We ran DFT-LDA on a Ga_Zn center (7-fold site) in La2Zn6Ge3 in P-62m (1/18 substitution) (remark: doubtful: it includes the strain energy of another functional's geometry) and found that its substitution energy is 0.34 eV.
We ran r2SCAN+D3(BJ)-ATM on the (100) surface of Cs2IrClBr5 in I4mm (14.7 Å film) and found that its ionization energy is 6.13 eV.
We ran r2SCAN meta-GGA on the (010) facet of In2GaAlSe6 in C2/c (8.2-Å-thick slab) and found that its surface energy is 0.23 J/m2.
We ran r2SCAN meta-GGA on a neutral Pd vacancy (site 2 of 3) in La2Pd4InGe3 in P-4m2 (30-atom cell, from the pure elements) and found that its defect formation energy is 1.72 eV.
We ran r2SCAN meta-GGA on a Si_P center in CaTiP2O8 in C2/m (1/6 substitution) and found that its net spin moment of the cell is 1 μB and its largest spin moment on one atom is 0.592 μB.
We ran r2SCAN meta-GGA on Na substituting for Ba (site 2 of 2) in BaTiO3 in C2221 (1 in 6) and found that its net spin moment of the cell is 1 μB and its largest spin moment on one atom is 0.482 μB.
When the (10-10) facet of EuHgPb in P63mc (17.2-Å-thick slab) is calculated with HSE06 hybrid DFT, the work function is 4.16 eV.
When Zr3TiMo2N6 in C2/m is calculated with HSE03, the calculated band gap is 0.00 eV.
When a Ga_B center in AlBNP in Pmc21 (1/8 substitution) is calculated with r2SCAN meta-GGA, the lattice constant a is 3.264 Å, the lattice constant b is 5.748 Å, the lattice constant c is 5.100 Å, the mean distance from the doped site to its 2 nearest neighbours is 1.962 Å and the change in volume per atom is 3.338 %.
We ran PET-MAD-S 1.6 (machine-learned potential) on the (100) facet of ordered Cs0.2Rb0.8F in C2/m (11.6-Å-thick slab) and found that its surface energy is 0.52 J/m2.
We ran r2SCAN meta-GGA on Pd6Au5In in Immm and found that its lattice constant a is 4.260 Å, its lattice constant b is 7.249 Å, its lattice constant c is 12.72 Å, its density is 14.70 g/cm³, its mean distance to the nearest neighbour is 2.774 Å and its shortest distance between two atoms is 2.759 Å.
We ran r2SCAN meta-GGA on a Fe_Mn center in Sc2MnS4 in C2/m (1/4 substitution) and found that its substitution energy is 1.37 eV.
When the (110) surface of Rb2LiAlH6 in Fm-3m (11.3 Å film) is calculated with HISS, the calculated band gap is 3.66 eV.
When a v_Rh^0 center (5-fold site) in SrRh2Sn2 in P4/nmm (calculated in a cell of 30 atoms) is calculated with r2SCAN meta-GGA, the density of states within about 0.4 eV of the Fermi level is 0.532 states/eV per atom.
We ran r2SCAN+D3(BJ) on ZnTe in R-3m (remark: doubtful) and found that its mean electron mass is 0.17 m_e. When ZnTe (cubic, F-43m) is measured, the electron mass is 0.122 m_e.
When a Ta_Zr center in Zr2FeAl3 in R-3m (1/8 substitution) is calculated with r2SCAN meta-GGA, the density of states within about 0.4 eV of the Fermi level is 0.697 states/eV per atom, the spin polarisation near the Fermi level is 3.41 %, the net spin moment of the cell is 7.677 μB and the largest spin moment on one atom is 2.643 μB.
When a Sr_Zn^0 center in SrIrZnO5 in C2/c (32-atom supercell, referenced to the pure elements) is calculated with MACE-MPA-0 (machine-learned potential), the defect formation energy is -1.33 eV.
We ran PET-OMAD-S (machine-learned potential) on Ti5Mo3 in P4/mmm and found that its shear modulus (Hill average) is 10.83 GPa, its Young's modulus (Hill average) is 31.65 GPa, its elastic constant C11 is 189.7 GPa, its elastic constant C12 is 111.8 GPa, its elastic constant C13 is 110.2 GPa and its elastic constant C33 is 160.4 GPa.
We ran PET-OMAD-S (machine-learned potential) on ScPd4As2 in P42/mnm and found that its shear modulus (Hill average) is 21.09 GPa, its Young's modulus (Hill average) is 60.29 GPa, its elastic constant C11 is 155.0 GPa, its elastic constant C12 is 137.0 GPa, its elastic constant C13 is 134.4 GPa and its elastic constant C33 is 158.4 GPa.
When the (11-20) facet of La4In3 in R-3 (14.6-Å-thick slab) is calculated with DFT-LDA, the work function is 2.95 eV.
We ran HISS on Rb2AgAuH6 in I4/mmm and found that its calculated band gap is 3.48 eV.
We ran r2SCAN meta-GGA on a Rb_Ba center (12-fold site) in Ba2CaAu in R3m (Rb doping level: 25%) and found that its lattice constant a is 4.560 Å, its lattice constant c is 33.38 Å, its mean distance from the doped site to its 12 nearest neighbours is 4.716 Å and its change in volume per atom is 4.581 %.
We ran BEEF-vdW on the (010) facet of Mg6InBi5 in P-1 (19.6-Å-thick slab) and found that its density of states within about 0.2 eV of the Fermi level is 0.321 states/eV per atom.
When the (001) facet of Zr2BN in Cmcm (9.5-Å-thick slab) is calculated with r2SCAN meta-GGA, the work function is 3.19 eV.